Calculated properties

- Mo4GaGeC2 (P-6m2, no. 187): PET-OMat-S (machine-learned potential) elastic stiffness coefficient c44 115.2 GPa, Hill-averaged Poisson ratio 0.320, speed of sound (longitudinal, polycrystalline) 5.928 km/s, aggregate shear-wave velocity VS 3.049 km/s, θD^el 427.8 K
- Hf2V3Mn (R-3m, no. 166): MACE-MPA-0 (machine-learned potential) elastic stiffness coefficient c44 52.96 GPa, Hill-averaged Poisson ratio 0.351, speed of sound (longitudinal, polycrystalline) 4.832 km/s, aggregate shear-wave velocity VS 2.313 km/s, θD^el 309.3 K
- Cs2LiOCl (P4/mmm): PET-MAD-S 1.6 (machine-learned potential) elastic stiffness coefficient c44 7.80 GPa, Hill-averaged Poisson ratio 0.286, speed of sound (longitudinal, polycrystalline) 3.305 km/s, aggregate shear-wave velocity VS 1.809 km/s, θD^el 199.8 K
- Rb5LiSOTe (P4mm, no. 99): SevenNet-l3i5 (machine-learned potential) elastic stiffness coefficient c44 2.50 GPa, Hill-averaged Poisson ratio 0.368, speed of sound (longitudinal, polycrystalline) 2.754 km/s, aggregate shear-wave velocity VS 1.257 km/s, θD^el 123.0 K
- Nb2VRh (P4/mmm, no. 123): PET-OMat-S (machine-learned potential) elastic stiffness coefficient c44 61.17 GPa, Hill-averaged Poisson ratio 0.368, speed of sound (longitudinal, polycrystalline) 5.584 km/s, aggregate shear-wave velocity VS 2.554 km/s, θD^el 339.9 K
- CoPt2Pd2 (I4mm, no. 107): SevenNet-l3i5 (machine-learned potential) elastic stiffness coefficient c44 76.42 GPa, Hill-averaged Poisson ratio 0.357, speed of sound (longitudinal, polycrystalline) 4.242 km/s, aggregate shear-wave velocity VS 2.000 km/s, θD^el 273.8 K
- Ca3NiAl3Si2 (P-62m, no. 189): MACE-MPA-0 (machine-learned potential) elastic stiffness coefficient c44 64.83 GPa, Hill-averaged Poisson ratio 0.204, speed of sound (longitudinal, polycrystalline) 6.785 km/s, aggregate shear-wave velocity VS 4.138 km/s, θD^el 506.1 K
- CuIn2PSe2 (I-4m2, no. 119): BLYP+SOC elastic stiffness coefficient c44 30.99 GPa, Hill-averaged Poisson ratio 0.279, speed of sound (longitudinal, polycrystalline) 3.958 km/s, aggregate shear-wave velocity VS 2.190 km/s, θD^el 240.8 K
- Ga3Al3B2As8 (R3m, no. 160): DFT (PBEsol) elastic stiffness coefficient c44 40.66 GPa, Hill-averaged Poisson ratio 0.255, Vickers hardness (empirical model) 7.016 GPa, speed of sound (longitudinal, polycrystalline) 5.521 km/s, aggregate shear-wave velocity VS 3.168 km/s, θD^el 383.3 K
- HfPtCuIn (F-43m, no. 216): r2SCAN meta-GGA elastic stiffness coefficient c44 79.83 GPa, Hill-averaged Poisson ratio 0.384
- CaAgPtGe2 (I-4m2, no. 119): PET-OMAD-S (machine-learned potential) elastic stiffness coefficient c44 35.07 GPa, Hill-averaged Poisson ratio 0.355, speed of sound (longitudinal, polycrystalline) 3.953 km/s, aggregate shear-wave velocity VS 1.873 km/s, θD^el 235.0 K
- Hg5Zn2Te7 (I-4m2): Stillinger-Weber (force field) elastic stiffness coefficient c44 17.60 GPa, Hill-averaged Poisson ratio 0.345, speed of sound (longitudinal, polycrystalline) 2.967 km/s, aggregate shear-wave velocity VS 1.444 km/s, θD^el 152.0 K
- NbNi2Si2 (I4/mmm, no. 139): PET-OMat-S (machine-learned potential) elastic stiffness coefficient c44 89.92 GPa, Hill-averaged Poisson ratio 0.322, speed of sound (longitudinal, polycrystalline) 6.546 km/s, aggregate shear-wave velocity VS 3.355 km/s, θD^el 476.0 K
- W3Mo3Al2C4 (P-3m1, no. 164): PET-OMat-S (machine-learned potential) elastic stiffness coefficient c44 119.5 GPa, Hill-averaged Poisson ratio 0.297, speed of sound (longitudinal, polycrystalline) 5.825 km/s, aggregate shear-wave velocity VS 3.131 km/s, θD^el 448.8 K
- Mg2Ti4CN (P-3m1, no. 164): MACE-MPA-0 (machine-learned potential) elastic stiffness coefficient c44 43.98 GPa, Hill-averaged Poisson ratio 0.295, speed of sound (longitudinal, polycrystalline) 7.218 km/s, aggregate shear-wave velocity VS 3.895 km/s, θD^el 527.2 K
- EuMg6In2 (P4/mmm, no. 123): HSE06 hybrid DFT elastic stiffness coefficient c44 26.31 GPa, largest local magnetic moment (spin contribution) 7.032 Bohr magnetons, Hill-averaged Poisson ratio 0.275, speed of sound (longitudinal, polycrystalline) 4.077 km/s, aggregate shear-wave velocity VS 2.271 km/s, θD^el 254.8 K
- Nb4GaC2P (P-6m2, no. 187): PET-MAD-S 1.6 (machine-learned potential) elastic stiffness coefficient c44 142.4 GPa, Hill-averaged Poisson ratio 0.261, speed of sound (longitudinal, polycrystalline) 6.753 km/s, aggregate shear-wave velocity VS 3.843 km/s, θD^el 526.1 K
- Zr6Zn2P (P-62m): PET-MAD-S 1.6 (machine-learned potential) elastic stiffness coefficient c44 47.39 GPa, Hill-averaged Poisson ratio 0.362, speed of sound (longitudinal, polycrystalline) 4.677 km/s, aggregate shear-wave velocity VS 2.177 km/s, θD^el 269.5 K
- Pb3HgSe2Te2 (R-3m, no. 166): GFN1-xTB (tight binding) elastic stiffness coefficient c44 79.13 GPa, Hill-averaged Poisson ratio 0.301, speed of sound (longitudinal, polycrystalline) 3.841 km/s, aggregate shear-wave velocity VS 2.048 km/s, θD^el 226.5 K
- RbKSeS (P3m1, no. 156): PET-MAD-S 1.6 (machine-learned potential) elastic stiffness coefficient c44 11.12 GPa, Hill-averaged Poisson ratio 0.245, speed of sound (longitudinal, polycrystalline) 3.349 km/s, aggregate shear-wave velocity VS 1.946 km/s, θD^el 197.3 K
- Ag3VSe4 (P-43m): DFT (PBEsol) elastic stiffness coefficient c44 6.89 GPa, Hill-averaged Poisson ratio 0.330, speed of sound (longitudinal, polycrystalline) 2.744 km/s, aggregate shear-wave velocity VS 1.383 km/s, θD^el 152.9 K
- KMgTeI (P3m1): PET-OMAD-S (machine-learned potential) elastic stiffness coefficient c44 4.78 GPa, Hill-averaged Poisson ratio 0.342, speed of sound (longitudinal, polycrystalline) 2.947 km/s, aggregate shear-wave velocity VS 1.445 km/s, θD^el 144.7 K
- BeHg2Te3 (P3m1, no. 156): DFT (PBEsol) elastic stiffness coefficient c44 16.42 GPa, Hill-averaged Poisson ratio 0.334, speed of sound (longitudinal, polycrystalline) 3.057 km/s, aggregate shear-wave velocity VS 1.527 km/s, θD^el 163.8 K
- KBaSrO6I (R3, no. 146): MACE-MPA-0 (machine-learned potential) elastic stiffness coefficient c44 15.23 GPa, Hill-averaged Poisson ratio 0.307, speed of sound (longitudinal, polycrystalline) 3.992 km/s, aggregate shear-wave velocity VS 2.106 km/s, θD^el 262.7 K
- AgCN (P6mm): optB86b-vdW (remark: doubtful: it relaxed to a cell whose proportions differ from the given one's by over 8%) elastic stiffness coefficient c44 -0.47 GPa
- MoVCu2Ge4 (P4mm, no. 99): PET-OMAD-S (machine-learned potential) elastic stiffness coefficient c44 80.00 GPa, Hill-averaged Poisson ratio 0.296, speed of sound (longitudinal, polycrystalline) 5.397 km/s, aggregate shear-wave velocity VS 2.905 km/s, θD^el 400.8 K
- magnesium germanium phosphide (I-42d, no. 122): r2SCAN meta-GGA elastic stiffness coefficient c44 51.33 GPa, Hill-averaged Poisson ratio 0.288, speed of sound (longitudinal, polycrystalline) 6.325 km/s, aggregate shear-wave velocity VS 3.451 km/s, θD^el 409.1 K
- Hf2AlC MAX phase: SevenNet-0 (machine-learned potential) elastic stiffness coefficient c44 57.18 GPa, Hill-averaged Poisson ratio 0.317, speed of sound (longitudinal, polycrystalline) 4.667 km/s, aggregate shear-wave velocity VS 2.416 km/s, θD^el 314.0 K
- TiMoNiAl (F-43m, no. 216): HSE06 hybrid DFT elastic stiffness coefficient c44 54.59 GPa, Hill-averaged Poisson ratio 0.347, speed of sound (longitudinal, polycrystalline) 6.046 km/s, aggregate shear-wave velocity VS 2.927 km/s, θD^el 407.3 K
- VPd2Zn (P4/mmm, no. 123): PET-OMat-S (machine-learned potential) elastic stiffness coefficient c44 88.75 GPa, Hill-averaged Poisson ratio 0.317, speed of sound (longitudinal, polycrystalline) 5.179 km/s, aggregate shear-wave velocity VS 2.681 km/s, θD^el 367.9 K
- ZrVSn (P4/nmm, no. 129): PET-MAD-S 1.6 (machine-learned potential) elastic stiffness coefficient c44 60.61 GPa, Hill-averaged Poisson ratio 0.352
- TiTaWPt (F-43m, no. 216): DFT (PBEsol) elastic stiffness coefficient c44 104.6 GPa, direction-averaged Drude plasma frequency 4.937 eV, mean ρ0 × λ over crystal directions 8.540 10⁻¹⁶ Ω m², Hill-averaged Poisson ratio 0.333, speed of sound (longitudinal, polycrystalline) 4.748 km/s, aggregate shear-wave velocity VS 2.377 km/s